Calculated properties

a-GaZnO (Ga:Zn = 5:1), Zn atom (bonded to 5 O; to 4 O without the defect; 3.56 Å from the defect) at an O vacancy holding one H (charge +1; as H on metal; the missing O was bonded to 3 Ga; nearest metals Ga at 1.6 Å, Ga at 1.9 Å, Ga at 2.3 Å, Ga at 3.2 Å and Ga at 3.6 Å)
functional: r²SCAN
remark: such values missed their lab check; a learned potential made the glass; includes a lasting rearrangement of the glass
⁶⁷Zn quadrupolar coupling constant C_Q: 10.1 MHz
electric-field-gradient (EFG) asymmetry η: 0.49

a-In–Ga–Zn–O with cation ratio In:Ga:Zn = 1:1:2, Zn atom (neighbours O at 1.86, 1.98 and 2.02 Å; H at 1.63 Å; nearest metal Ga at 2.90 Å; 1.63 Å from the defect) at interstitial H (charge -1; as H on metal; nearest metals Zn at 1.6 Å, In at 1.9 Å, Ga at 2.5 Å, Ga at 3.0 Å and Ga at 3.4 Å)
functional: LAK on r²SCAN geometries
remark: such values missed their lab check; a learned potential made the glass; usually not the lowest form at this charge; includes a lasting rearrangement of the glass; the sign means little, as η is near 1
⁶⁷Zn quadrupolar coupling constant C_Q: 18.6 MHz
electric-field-gradient (EFG) asymmetry η: 0.83

a-In–Ga–Zn–O with cation ratio In:Ga:Zn = 1:3:6, Zn atom (bonded to 4 O; 2.67 Å from the defect) at an O vacancy (charge +2; the missing O was bonded to 1 Ga and 3 Zn; nearest metals Ga at 2.0 Å, Zn at 2.1 Å, Zn at 2.7 Å, Zn at 2.8 Å and Ga at 3.4 Å)
functional: r²SCAN
remark: such values missed their lab check; a learned potential made the glass
⁶⁷Zn quadrupolar coupling constant C_Q: 32.5 MHz
electric-field-gradient (EFG) asymmetry η: 0.31

amorphous Ga-Zn oxide (Ga:Zn = 1:1), Zn atom (bonded to 4 O; 3.73 Å from the defect) at interstitial H (charge -1; as H on metal; nearest metals Zn at 1.6 Å, Ga at 2.1 Å, Ga at 2.4 Å, Zn at 3.0 Å and Zn at 3.1 Å)
functional: LAK on r²SCAN geometries
remark: such values missed their lab check; a learned potential made the glass; usually not the lowest form at this charge; the sign means little, as η is near 1
⁶⁷Zn quadrupolar coupling constant C_Q: -30.4 MHz

a-InZnO (In:Zn = 1:2), Zn atom (bonded to 3 O and 1 H; to 4 O without the defect; 1.94 Å from the defect) at an O vacancy holding one H (charge -1; as H on metal; the missing O was bonded to 4 Zn; nearest metals Zn at 1.7 Å, Zn at 1.7 Å, Zn at 1.9 Å, Zn at 2.3 Å and Zn at 3.2 Å)
functional: r²SCAN
remark: such values missed their lab check; a learned potential made the glass; it may ionize in a larger cell; metals trap two of the electrons, and in HSE06 such forms are almost never as stable as charge +1
⁶⁷Zn quadrupolar coupling constant C_Q: -19.8 MHz
electric-field-gradient (EFG) asymmetry η: 0.74

a-In–Ga–Zn–O with cation ratio In:Ga:Zn = 5:1:3, Zn atom (neighbours O at 1.95, 1.95 and 2.03 Å; H at 1.63 Å; nearest metal Zn at 2.70 Å; 1.63 Å from the defect) at an O vacancy holding one H (charge +1; as H on metal; the missing O was bonded to 2 In and 2 Zn; nearest metals Zn at 1.9 Å, Zn at 2.0 Å, In at 2.2 Å, In at 2.4 Å and Ga at 3.3 Å)
functional: LAK on r²SCAN geometries
remark: such values missed their lab check; a learned potential made the glass
⁶⁷Zn quadrupolar coupling constant C_Q: -17.7 MHz
electric-field-gradient (EFG) asymmetry η: 0.62

a-InZnO (In:Zn = 2:1), Zn atom (bonded to 4 O and 1 H; to 5 O without the defect; 2.15 Å from the defect) at an O vacancy holding one H (charge -1; as H on metal; the missing O was bonded to 2 In and 2 Zn; nearest metals Zn at 1.8 Å, In at 1.8 Å, Zn at 2.3 Å, In at 2.3 Å and Zn at 3.3 Å)
functional: LAK on r²SCAN geometries
remark: such values missed their lab check; a learned potential made the glass; the structure isn't a minimum in HSE06; it may ionize in a larger cell; metals trap two of the electrons, and in HSE06 such forms are almost never as stable as charge +1
⁶⁷Zn quadrupolar coupling constant C_Q: 25.0 MHz

a-GaZnO (Ga:Zn = 1:5), Zn atom (bonded to 4 O at 1.91 to 2.04 Å), defect-free, melt-quenched sample 5
functional: HSE06 on r²SCAN geometries
remark: such values missed their lab check; a learned potential made the glass; the sign means little, as η is near 1
⁶⁷Zn quadrupolar coupling constant C_Q: 20.1 MHz

a-In–Ga–Zn–O with cation ratio In:Ga:Zn = 5:1:6, Zn atom (bonded to 4 O at 1.93 to 1.99 Å), defect-free, melt-quenched sample 7
functional: r²SCAN
remark: such values missed their lab check; a learned potential made the glass
⁶⁷Zn quadrupolar coupling constant C_Q: -19.6 MHz
electric-field-gradient (EFG) asymmetry η: 0.04

a-InZnO (In:Zn = 1:1), Zn atom (bonded to 4 O; 3.80 Å from the defect) at interstitial H (charge -1; as a hydroxyl; nearest metals Zn at 2.5 Å, Zn at 2.6 Å, Zn at 2.7 Å, In at 2.9 Å and Zn at 3.2 Å)
functional: r²SCAN
remark: such values missed their lab check; a learned potential made the glass; it may ionize in a larger cell; metals trap two of the electrons, and in HSE06 such forms are almost never as stable as charge +1
⁶⁷Zn quadrupolar coupling constant C_Q: 34.9 MHz
electric-field-gradient (EFG) asymmetry η: 0.39

amorphous In-Zn oxide (In:Zn = 1:5), Zn atom (bonded to 4 O; 2.74 Å from the defect) at interstitial H (charge -1; as a hydroxyl; nearest metals Zn at 2.4 Å, Zn at 2.5 Å, Zn at 2.7 Å, Zn at 2.8 Å and Zn at 2.8 Å)
functional: HSE06 on r²SCAN geometries
remark: such values missed their lab check; a learned potential made the glass; it may ionize in a larger cell; metals trap two of the electrons, and in HSE06 such forms are almost never as stable as charge +1
⁶⁷Zn quadrupolar coupling constant C_Q: -26.3 MHz

a-In–Ga–Zn–O with cation ratio In:Ga:Zn = 3:1:1, Zn atom (bonded to 4 O; 2.38 Å from the defect) at an O vacancy holding two H (charge +2; as one H on metal and a hydroxyl; the missing O was bonded to 3 In and 1 Zn; nearest metals In at 2.1 Å, In at 2.2 Å, Zn at 2.7 Å, In at 2.7 Å and Zn at 2.9 Å)
functional: r²SCAN
remark: such values missed their lab check; a learned potential made the glass
⁶⁷Zn quadrupolar coupling constant C_Q: 20.8 MHz
electric-field-gradient (EFG) asymmetry η: 0.67

a-In–Ga–Zn–O with cation ratio In:Ga:Zn = 3:2:1, Zn atom (neighbours O at 1.88, 1.92, 2.12 and 2.16 Å; nearest metal Ga at 3.04 Å; 2.79 Å from the defect) at interstitial H (charge +1; as a hydroxyl; nearest metals In at 2.5 Å, Zn at 2.5 Å, Zn at 2.8 Å, In at 2.9 Å and In at 3.0 Å)
functional: r²SCAN
remark: such values missed their lab check; a learned potential made the glass
⁶⁷Zn quadrupolar coupling constant C_Q: 53.7 MHz
electric-field-gradient (EFG) asymmetry η: 0.62

a-GaZnO (Ga:Zn = 1:2), Zn atom (bonded to 4 O at 1.90 to 2.17 Å), defect-free, melt-quenched sample 5
functional: HSE06 on r²SCAN geometries
remark: such values missed their lab check; a learned potential made the glass
⁶⁷Zn quadrupolar coupling constant C_Q: -29.4 MHz

a-In–Ga–Zn–O with cation ratio In:Ga:Zn = 1:1:4, Zn atom (bonded to 5 O; 3.80 Å from the defect) at interstitial H (charge -1; as a hydroxyl; nearest metals Zn at 2.5 Å, Zn at 2.5 Å, Zn at 2.5 Å, Zn at 2.8 Å and Ga at 3.2 Å)
functional: HSE06 on r²SCAN geometries
remark: such values missed their lab check; a learned potential made the glass; it may ionize in a larger cell; metals trap two of the electrons, and in HSE06 such forms are almost never as stable as charge +1
⁶⁷Zn quadrupolar coupling constant C_Q: 17.9 MHz

a-In–Ga–Zn–O with cation ratio In:Ga:Zn = 2:1:3, Zn atom (bonded to 4 O at 1.90 to 2.06 Å), defect-free, melt-quenched sample 3
functional: HSE06 on r²SCAN geometries
remark: such values missed their lab check; a learned potential made the glass
⁶⁷Zn quadrupolar coupling constant C_Q: 38.6 MHz

a-In–Ga–Zn–O with cation ratio In:Ga:Zn = 1:4:1, Zn atom (bonded to 4 O; 3.67 Å from the defect) at an O vacancy holding one H (charge -1; as H on metal; the missing O was bonded to 1 In, 1 Ga and 1 Zn; nearest metals Zn at 2.2 Å, Ga at 2.2 Å, In at 2.5 Å, Ga at 2.8 Å and Zn at 3.1 Å)
functional: HSE06 on r²SCAN geometries
remark: such values missed their lab check; a learned potential made the glass; it may ionize in a larger cell; metals trap two of the electrons, and in HSE06 such forms are almost never as stable as charge +1
⁶⁷Zn quadrupolar coupling constant C_Q: 24.4 MHz

a-In–Ga–Zn–O with cation ratio In:Ga:Zn = 1:2:1, Zn atom (bonded to 5 O; 3.45 Å from the defect) at interstitial H (charge -1; as H on metal; nearest metals Ga at 1.5 Å, Ga at 2.6 Å, Ga at 2.8 Å, Ga at 3.4 Å and Zn at 3.4 Å)
functional: r²SCAN
remark: such values missed their lab check; a learned potential made the glass; usually not the lowest form at this charge; includes a lasting rearrangement of the glass
⁶⁷Zn quadrupolar coupling constant C_Q: 24.5 MHz
electric-field-gradient (EFG) asymmetry η: 0.49

a-In–Ga–Zn–O with cation ratio In:Ga:Zn = 2:1:2, Zn atom (bonded to 5 O at 1.98 to 2.20 Å), defect-free, melt-quenched sample 5
functional: HSE06 on r²SCAN geometries
remark: such values missed their lab check; a learned potential made the glass
⁶⁷Zn quadrupolar coupling constant C_Q: 19.3 MHz

amorphous In-Zn oxide (In:Zn = 1:3), Zn atom (bonded to 4 O; 3.12 Å from the defect) at an O vacancy holding one H (charge -1; as H on metal; the missing O was bonded to 1 In and 3 Zn; nearest metals Zn at 1.5 Å, Zn at 1.9 Å, In at 2.2 Å, Zn at 2.7 Å and Zn at 2.9 Å)
functional: LAK on r²SCAN geometries
remark: such values missed their lab check; a learned potential made the glass; it may ionize in a larger cell; metals trap two of the electrons, and in HSE06 such forms are almost never as stable as charge +1
⁶⁷Zn quadrupolar coupling constant C_Q: -15.6 MHz

a-In–Ga–Zn–O with cation ratio In:Ga:Zn = 1:3:2, Zn atom (bonded to 4 O at 1.95 to 2.00 Å), defect-free, melt-quenched sample 8
functional: HSE06 on r²SCAN geometries
remark: such values missed their lab check; a learned potential made the glass
⁶⁷Zn quadrupolar coupling constant C_Q: -17.1 MHz

a-In–Ga–Zn–O with cation ratio In:Ga:Zn = 2:3:1, Zn atom (bonded to 4 O; 3.39 Å from the defect) at an O vacancy holding one H (charge -1; as H on metal; the missing O was bonded to 1 In and 2 Ga; nearest metals In at 1.8 Å, Ga at 1.8 Å, Ga at 2.4 Å, Zn at 2.8 Å and In at 2.9 Å)
functional: HSE06 on r²SCAN geometries
remark: such values missed their lab check; a learned potential made the glass; metals trap two of the electrons, and in HSE06 such forms are almost never as stable as charge +1; the sign means little, as η is near 1
⁶⁷Zn quadrupolar coupling constant C_Q: -19.1 MHz

amorphous In-Zn oxide (In:Zn = 5:1), Zn atom (bonded to 5 O; 3.68 Å from the defect) at an O vacancy holding one H (charge +1; as H on metal; the missing O was bonded to 3 In; nearest metals In at 2.0 Å, In at 2.0 Å, In at 2.2 Å, Zn at 3.3 Å and In at 3.6 Å)
functional: HSE06 on r²SCAN geometries
remark: such values missed their lab check; a learned potential made the glass
⁶⁷Zn quadrupolar coupling constant C_Q: -22.4 MHz

a-GaZnO (Ga:Zn = 2:1), Zn atom (bonded to 4 O at 1.90 to 2.00 Å), defect-free, melt-quenched sample 5
functional: HSE06 on r²SCAN geometries
remark: such values missed their lab check; a learned potential made the glass
⁶⁷Zn quadrupolar coupling constant C_Q: -13.1 MHz